Task: estimate the PBEsol+SOC result for Ga on the Fe site in orthorhombic Na2FeSe2 [Ibam] (substitution level 1/6) (remark: not the ground state).
Answer: net spin moment of the cell 18.98 μB, largest spin moment on one atom 3.180 μB and largest orbital moment on one atom, in size 0.112 μB

Q: What does r2SCAN meta-GGA give for Pb on the Na site (site 1 of 2) in rhombohedral KNa2LaCl6 [R3] (substitution level 1/6)?
A: The net spin moment of the cell is 1 μB and the largest spin moment on one atom is 0.309 μB.

Q: What does r2SCAN meta-GGA give for N on the O site in monoclinic Rb2PuO2Cl4 [C2/m] (doped with 25% nitrogen)?
A: The net spin moment of the cell is 3 μB and the largest spin moment on one atom is 1.631 μB.

Task: estimate the DFT (PBEsol) result for W on the Mo site (14-fold site) in orthorhombic Nb4Mo3Fe [Pmmm] (substitution level 1/12) (remark: doubtful).
Answer: net spin moment of the cell 1.179 μB

Q: What does r2SCAN meta-GGA give for a neutral Al-on-Nb antisite in cubic aluminium niobate [F-43m] (24-atom host supercell)?
A: The net spin moment of the cell is 2 μB and the largest spin moment on one atom is 0.398 μB.

Task: estimate the DFT-LDA result for Bi on the Te site (site 1 of 2) in monoclinic CsRbAg2ZrTe4 [P2] (substitution level 1/16).
Answer: net spin moment of the cell 0.984 μB and largest spin moment on one atom 0.631 μB

Q: What does r2SCAN+rVV10 give for a neutral Fe vacancy (site 1 of 2) in ZnFePO5 [P-1] (32-atom cell)?
A: The net spin moment of the cell is 4 μB and the largest spin moment on one atom is 3.276 μB.

Task: estimate the r2SCAN+D3(BJ) result for Te on the I site in a sheet of RhClI2 (substitution level 1/16).
Answer: net spin moment of the cell 1 μB and largest spin moment on one atom 0.398 μB

Task: estimate the DFT-LDA result for Br on the N site in zinc-blende gallium(III) nitride [F-43m] (substitution level 1/16) (remark: doubtful: the moment doesn't fit the electron count, so bands are partly filled on this k-mesh).
Answer: net spin moment of the cell 0.510 μB and largest spin moment on one atom 0.048 μB

Task: estimate the r2SCAN meta-GGA result for Mg on the Na site (site 3 of 3) in rhombohedral Na3InCl6 [R3] (substitution level 1/9).
Answer: net spin moment of the cell 1 μB and largest spin moment on one atom 0.423 μB

Q: What does DFT (PBEsol) give for Au on the In site in rhombohedral IGZO [R3m] (substitution level 1/4)?
A: The net spin moment of the cell is 2 μB and the largest spin moment on one atom is 0.852 μB.

Task: estimate the r2SCAN meta-GGA result for Ga on the Zn site in wurtz-stannite copper zinc silicon sulfide (substitution level 1/4).
Answer: net spin moment of the cell 1 μB and largest spin moment on one atom 0.242 μB

Q: What does DFT (PBEsol) give for Fe on the Zn site (site 1 of 2) in alpha-zinc orthovanadate (substitution level 1/6)?
A: The net spin moment of the cell is 4 μB and the largest spin moment on one atom is 3.326 μB.

Task: estimate the MGGAC result for neutral interstitial Cl in monoclinic manganese tetrachloride [C2/c] (30-atom host supercell).
Answer: net spin moment of the cell 19.01 μB and largest spin moment on one atom 3.812 μB

Task: estimate the r2SCAN+D4 result for a neutral P-on-S antisite in a sheet of Ag2CdP2S6 (33-atom host supercell).
Answer: net spin moment of the cell 1 μB and largest spin moment on one atom 0.333 μB

Q: What does Hartree-Fock give for P substituting for Se in BaAl2Se2Te2 [Cccm] (1 in 8) (remark: doubtful: the run may have ended in a false, metastable or unconverged electronic or spin state)?
A: The net spin moment of the cell is 0.500 μB and the largest spin moment on one atom is 0.269 μB.